Q: What does HSE06 hybrid DFT give for a V_Ge center in zinc-blende Si0.5Ge0.5 (an ordered alloy, charge -2, spin 1, about D2d symmetry, nucleus: Ge with 4 Si at 2.40 to 2.42 Å, 6.37 Å from the atom with the most spin, mean of 4 alike) (remark: a lower, rearranged state exists; the state is in doubt; the isotropic part lacks core polarization)?
A: The isotropic hyperfine coupling A_iso of the ⁷³Ge nucleus is -2.06 MHz and the ⁷³Ge dipolar hyperfine constant T (A∥ = a_iso + 2T) is -0.45 MHz.

Q: What does optB88-vdW//r2SCAN+rVV10 give for the reaction MoCl5 → MoCl4* + Cl* at a full inhibitor layer of acetylacetone (enol) (bound by Hacac → C5H7O2* + H*; 2.6 per nm²), less one molecule per cell, on clean C54-TiSi2(001) (cell footprint 1.57 nm²) (remark: not checked against measurements; other bonds change too; the inhibitors move aside, over an unknown barrier; the slab has a lower form)?
A: The reaction energy to the adsorbed products, relative to the separated reactants is -5.76 eV.

Task: estimate the r2SCAN with a full core hole result for an O atom (neighbours In at 2.15 Å (which has 6 O), In at 2.17 Å (5 O), In at 2.22 Å (6 O), Zn at 2.34 Å (5 O)) in a-InGaZnO (In:Ga:Zn = 5:1:6) (no defects, quench #1, broadening = 1 eV, energy calibrated to expt. ZnO peak) (remark: not checked against measurements; a learned potential made the glass).
Answer: X-ray absorption cross-section σ at O K-edge peak 1 of 3 1.06 Mb, O K-edge XAS peak cross-section (peak 2 of 3) 0.64 Mb and O K-edge XANES peak cross-section (peak 3 of 3) 0.63 Mb

Task: estimate the r2SCAN+rVV10 result for Ca-doped monoclinic Hf0.5Zr0.5O2 (P21/c) with Ca on 6.25% of cation sites and charge-compensating vacancies on 3.12% of O sites (cell and ions relaxed to zero stress, single Hf15Zr15Ca2O62 SQS cell) (remark: not checked against measurements).
Answer: mean optical dielectric constant 4.60

Task: estimate the transition-state theory on r2SCAN+rVV10 (no better than guessing on published processes) result for the initial uptake of MoO2Cl2 after the inhibitor pyridine (100 Pa; a full layer wherever it stays) on bare TiN(100) versus amorphous HfO2 with 6.7 OH per nm² (under 10 Pa of precursor) (remark: this method missed its lab check on sticking probabilities; first steps on ideal surfaces, not a film's selectivity; one patch of a glass that a learned potential made; the limits are for a further step that takes 1 s or no time; this approach missed its lab check on selectivity; uptake on TiN(100) is rough).
Answer: log₁₀ of uptake rate on TiN(100) over HfO2 (lower limit, 400 °C) -4.3, log₁₀ of uptake rate on TiN(100) over HfO2 (lower limit, 550 °C) -6.8, upper limit of the base-10 logarithm of the uptake rate on TiN(100) relative to HfO2 at 400 °C -0.8 and upper limit of the base-10 logarithm of the uptake rate on TiN(100) relative to HfO2 at 550 °C -1.4

Task: estimate the DFT (PBEsol) result for wurtzite GaN with 4.17% La on the cation sublattice (zero stress, one Ga46La2N48 SQS supercell, coherent switching path through the planar layered-hexagonal structure) (remark: not checked against measurements).
Answer: polarisation switching barrier 442.1 meV per formula unit, total energy change on polarization reversal with the dopant configuration frozen 0.0 meV per formula unit and P_s = ΔP/2 along the c axis 130.5 μC cm⁻²

Q: What does scalar-relativistic Hartree-Fock give for an isolated Al⁰–Kr⁰ atom pair (ΔE = E_pair − ΣE_atom, lowest electronic state identified) (remark: not checked against measurements)?
A: The interatomic potential at 1.1 Å is 70.97 eV, the interatomic potential at 1.2 Å is 50.28 eV, the interatomic potential at 1.3 Å is 35.40 eV, the interatomic potential at 1.4 Å is 24.86 eV, the interatomic potential at 1.5 Å is 17.51 eV and the interatomic potential at 1.6 Å is 12.41 eV.

Task: estimate the HSE06 (partly with r2SCAN force constants) + T-matrix and Boltzmann transport result for Nb on C's site in C [Fd-3m] (charge +1, Nb relaxed off the site, no free-carrier scattering, 1e20 defects/cm³) (remark: the same calculation in r2SCAN missed its lab check on dopants that give free carriers; from a small supercell, whose images affect the defect strongly).
Answer: relative lowering of the 300 K lattice thermal conductivity 82 % and additional thermal resistivity at 300 K 1.7 m K/kW

Task: estimate the r2SCAN+rVV10 on rescaled rev-vdW-DF2 geometries result for one W dopant at a first-layer Pd lattice site of the Pd(100) slab (remark: the same calculation in rev-vdW-DF2 missed its lab check on pure metals).
Answer: substitution energy of W for Pd relative to bulk W and bulk Pd -0.29 eV and segregation energy relative to the equivalent site 3.9 Å below the surface (negative if this site is favored) 1.14 eV

Q: What does RPBE//rev-vdW-DF2 give for CH3C(CH)NCCH adsorbed on Co/Si-terminated CoSi(100) (remark: the same calculation in rev-vdW-DF2 missed its lab check)?
A: The E_f [CH4(g)/NH3(g)/H2(g) reference] is 7.59 eV.

Q: What does ωB97M-V//ωB97X-D3(BJ) give for the gas-phase dissociation CHF2CF2CHF2⁺ → CHF2CF2 + CHF2⁺ (parent molecule: 1,1,2,2,3,3-hexafluoropropane) (remark: not checked against measurements)?
A: The dissociation energy (T = 0 K) is 1.14 eV.

Task: estimate the transition-state theory on HSE06-D3(BJ)//r2SCAN+rVV10 result for the reaction OH* → O* + H* (decomposition of an adsorbed fragment; the group's H moves to a surface N atom that is three or more bonds from its site, and its O atom bonds to a surface Al atom that is two bonds from its site) at two bonded surface atoms (Al-OH and N-H) on otherwise clean AlN(11-20) (1.07 nm² cell) (remark: r2SCAN+rVV10 missed its lab check on barriers).
Answer: log_10 of the elementary rate constant k in s⁻¹ for passage over the barrier at T = 1100 °C 7.4, log_10 of the elementary rate constant k in s⁻¹ for passage over the barrier at T = 1350 °C 8.2 and log_10 of the elementary rate constant k in s⁻¹ for passage over the barrier at T = 1600 °C 8.7

Task: estimate the ωB97M-V//ωB97X-D3(BJ) result for the gas-phase ion-pair formation e⁻ + Ni(EtCp)(OH) → Ni(OH)⁺ + EtCp⁻ + e⁻ (remark: not checked against measurements).
Answer: thermochemical onset at 0 K 10.09 eV

Task: estimate the r2SCAN meta-GGA result for an O atom (bonded to 2 In, 1 Ga and 1 Zn; 3.35 Å from the defect) at an O vacancy holding one H (charge +1; as H on metal; the missing O was bonded to 3 In and 1 Ga; nearest metals In at 2.2 Å, Ga at 2.3 Å, In at 2.3 Å, In at 2.7 Å and Ga at 3.6 Å) in amorphous-phase InGaZnO4 (remark: not checked against measurements; a learned potential made the glass; without the cell's charged background, about 0.2 eV higher per unit of positive charge; with the core hole its sign may differ).
Answer: O 1s binding energy shift in the initial-state approximation, relative to the O mean in the pristine film 0.56 eV and initial-state O 1s core-level binding energy shift relative to the same atom in the defect-free structure -0.19 eV

Q: What does rev-vdW-DF2 on r2SCAN+rVV10 geometries give for the reaction Si-O + H2 → Si-H + H-O of one molecule with one Si-O bond in PSG with a 1:8 P:Si atomic ratio (modeled as Si32P4O74) (at a typical Si–O–Si linkage of 148°, breaking bond 1.62 Å, target Si bonded to 4 O, leaving O to 2 Si) (remark: barely checked against measurements; the glass is a bond-switching model; probably about 0.2 eV too low, to judge by coupled cluster on molecules)?
A: The ΔE‡ (relative to the separated gas molecule and glass) is 2.62 eV and the reaction barrier measured from the molecule's most stable state beside the bond is 2.50 eV.

Q: What does PBEsol on HSE06 geometries give for V_Al–C_Al in alpha-alumina (charge -1, spin 1/2, about C1 symmetry, nucleus: Al with 6 O at 1.80 to 2.05 Å, 1.94 Å from the atom with the most spin) (remark: the isotropic part lacks core polarization)?
A: The isotropic hyperfine parameter a for ²⁷Al is -14.2 MHz and the ²⁷Al anisotropic hyperfine constant b (A∥ = a + 2b) is 0.52 MHz.

Q: What does ωB97M-V/SMD//B3LYP-D4 with no outer waters give for aqueous I⁻ (singlet)?
A: The HOMO level is -8.031 eV, the lowest virtual orbital energy ε_L (possibly a diffuse state) is 1.075 eV and the ΔG_solv (implicit solvent) is -234.9 kJ/mol.

Task: estimate the scalar-relativistic LDA result for an isolated Sc⁰–Pb⁰ atom pair (lowest-energy electronic solution found, head-on encounter, energy as E_CM) (remark: not checked against measurements).
Answer: apsis of the collision at 300 eV 0.890 angstrom, apsis of the collision at 1000 eV 0.648 angstrom and apsis of the collision at 3000 eV 0.4584 angstrom

Q: What does HSE06 hybrid DFT give for a Pt_i center in zinc-blende silicon carbide (remark: a lower state may be missing; a further charge may be stable; this method missed its lab check)?
A: The highest stable charge state is 2 e and the lower end of the stable charge-state range is 0.00 e.

Task: estimate the vdW-DF2 result for octafluorocyclobutane adsorbed on bare Pt(111) (coverage 0.94 per nm², intact) (remark: the same calculation in r2SCAN+rVV10 missed its lab check).
Answer: E_ad (negative values indicate attraction to the surface) -0.34 eV

Q: What does HSE06 on r2SCAN geometries give for a Zn atom (bonded to 4 O; 2.28 Å from the defect) at interstitial H (charge -1; as a hydroxyl; nearest metals Zn at 2.3 Å, Ga at 2.3 Å, Zn at 2.6 Å, Zn at 2.7 Å and In at 2.7 Å) in a-InGaZnO (In:Ga:Zn = 4:2:3) (remark: such values missed their lab check; a learned potential made the glass; metals trap two of the electrons, and in HSE06 such forms are almost never as stable as charge +1)?
A: The ⁶⁷Zn quadrupole coupling C_Q (eQV_zz/h) is 31.7 MHz.

Task: estimate the r2SCAN with HSE06 band edges result for a Fe_Ti center in tetragonal barium titanate (chemical potentials referenced to the elemental phases) (remark: the perfect host is probably unstable at 0 K; not checked against measurements).
Answer: energy of defect formation with the Fermi level at the gap centre 5.92 eV and defect charge state q (E_F at midgap) -1 e

Task: estimate the transition-state theory on optB88-vdW//r2SCAN+rVV10 (no better than guessing on published processes) result for the initial uptake of dicarbonyl(cyclopentadienyl)(ethyl)ruthenium after the inhibitor bis(dimethylamino)dimethylsilane (100 Pa; a layer with a one-molecule gap in each cell wherever it stays, which leaves SiOCH with none) on adsorbate-free Cu(111) against model SiOCH (methylated a-SiO2, 2.8 Si-bound CH3 and 1.4 OH per square nanometre) (under 10 Pa of precursor) (remark: r2SCAN+rVV10 missed its lab check on sticking probabilities; first steps on ideal surfaces, not a film's selectivity; one patch of a glass that a learned potential made; the limits are for a further step that takes 1 s or no time; the slab may have a lower form; this approach missed its lab check on selectivity; uptake on Cu(111) may be too low).
Answer: lower estimate of log10 of the relative uptake rate, Cu(111) vs. SiOCH, at T = 150 °C 3.3, lower estimate of log10 of the relative uptake rate, Cu(111) vs. SiOCH, at T = 250 °C 1.6, lower estimate of log10 of the relative uptake rate, Cu(111) vs. SiOCH, at T = 350 °C -0.7, upper bound for the uptake rate on Cu(111) relative to that on SiOCH, as log10, at 150 °C 8.2, upper bound for the uptake rate on Cu(111) relative to that on SiOCH, as log10, at 250 °C 5.6 and upper bound for the uptake rate on Cu(111) relative to that on SiOCH, as log10, at 350 °C 4.0

Q: What does ωB97M-V with measured sublimation enthalpies and rev-vdW-DF2's formation energy of the solid give for the reaction Ni(iPr-dad)2(g) + SiHCl3(g) + H2(g) → NiSi(s) + 2 CH3C(CH2)NH2(g) + 2 CH2CNH(g) + 3 C2H4(g) + 3 HCl(g) (iPr-dad: 1,4-diisopropyl-1,4-diazabutadiene) (remark: this method missed its lab check)?
A: The change in enthalpy on reaction, ΔH, at 298 K is 6.51 eV.

Task: estimate the r2SCAN+rVV10 result for the reaction Mo(CO)5* + H2 → Mo(CO)4(H2)* + CO on TiN(111), with a full layer of O in the places of the next N, and H on one O in three, carrying the product of Mo(CO)6 → Mo(CO)5* + CO (cell footprint 0.93 nm²) (remark: not checked against measurements; the ligand could probably leave far faster unaided; the precursor's own reaction is doubtful; the saddle may be that of another motion).
Answer: activation barrier relative to the adsorbed state 1.19 eV and transition-state energy relative to the separated reactants 1.08 eV

Task: estimate the binary-encounter-Bethe (BEB) theory on Hartree-Fock orbitals with an ωB97M-V threshold result for gaseous c-C4H7F (name: fluorocyclobutane) (remark: not checked against measurements).
Answer: Maxwellian electron-impact ionization rate coefficient at T_e = 2 eV 1.3e-16 m³/s, Maxwellian electron-impact ionization rate coefficient at T_e = 3 eV 1.3e-15 m³/s, Maxwellian electron-impact ionization rate coefficient at T_e = 5 eV 1e-14 m³/s and Maxwellian electron-impact ionization rate coefficient at T_e = 10 eV 6.1e-14 m³/s

Q: What does r2SCAN+rVV10 give for polar orthorhombic (Pca21) HfO2 with Y on 6.25% of the cation sites and Nb on 6.25% of the cation sites ((001) film, 0% biaxial strain, one Hf28Y2Nb2O64 SQS)?
A: The average Born effective charge of Y is 4.01 e, the average Born effective charge of Hf is 5.23 e, the average Born effective charge of Nb is 6.16 e and the average Born effective charge of O is -2.60 e.

Task: estimate the r2SCAN meta-GGA result for interstitial C solute atom at the Σ27 asymmetric grain boundary of bcc Mo, (1 -4 1)/(-11 -4 5), 35.4° (site 28 of 67, sorted from most to least stable with an ML potential, 0.79 solute atoms nm⁻²).
Answer: d_min(C-Mo) 2.00 angstrom, carbon solute charge by Bader partitioning -1.57 e and volume of the Voronoi polyhedron around the C solute 9.3 Å3

Q: What does RPBE give for O at the coincidence interface of Mo(110) with N-terminated WC-type TaN(0001) (one solute atom per 1.05 nm², matched at 15:14 surface cells, rotated by 0.4°, TaN strained by 1.4% and -0.7%) (remark: not checked against measurements; an idealized interface, with no sites tried inside the TaN)?
A: The min E_seg vs. interstitial solute in bulk Mo (E_seg < 0: segregation favored) is -2.11 eV.

Q: What does HSE06 on r2SCAN+rVV10 geometries give for wurtzite GaN with 33.3% Lu on the cation sublattice (cell relaxed to zero stress, single Ga32Lu16N48 SQS, lowest-energy polarization inversion path found with no imposed uniformity, 48 f.u.)?
A: The theoretical VBM–CBM gap (at the transition state) is 2.8 eV.

Task: estimate the scalar-relativistic MP2 result for an isolated Na⁰–Mg⁰ atom pair (CM-frame energies, classical scattering off the repulsive wall of the lowest electronic state found) (remark: not checked against measurements).
Answer: momentum-transfer cross section at 100 eV 2.31 Å², momentum-transfer cross section at 300 eV 1.26 Å², momentum-transfer cross section at 1000 eV 0.499 Å² and momentum-transfer cross section at 3000 eV 0.199 Å²

Q: What does r2SCAN meta-GGA give for an O atom (neighbours Ga at 1.87 Å (which has 4 O), Zn at 1.92 Å (4 O), In at 2.10 Å (5 O), Zn at 2.31 Å (4 O)) in amorphous In-Ga-Zn oxide (In:Ga:Zn = 3:1:1) (defect-free, quenched sample 3) (remark: not checked against measurements; a learned potential made the glass)?
A: The O 1s binding energy shift in the initial-state approximation, relative to the O mean in the pristine film is 0.50 eV.